Computed values

PBE0-D3(BJ) predicts that the gas-phase reaction AlH2F → AlH2 + F has a R(Al-F_LG) in the reactant, LG = leaving group of 1.651 Å, a total Wiberg-Mayer bond index to the leaving ligand of 0.66, a relaxed force constant of the cleaved bond, before cleavage of 451 N/m, a q$_{Bader}$(leaving ligand) in the reactant of -0.88 e and a vertical bond dissociation energy, electronic energy only of 647 kJ/mol.
PBE0-D3(BJ) predicts that the gas-phase reaction AlMe2F → AlMe2 + F has a R(Al-F_LG) in the reactant, LG = leaving group of 1.659 Å, a total Wiberg-Mayer bond index to the leaving ligand of 0.66, a relaxed force constant of the cleaved bond, before cleavage of 427 N/m, a q$_{Bader}$(leaving ligand) in the reactant of -0.89 e and a vertical bond dissociation energy, electronic energy only of 656 kJ/mol.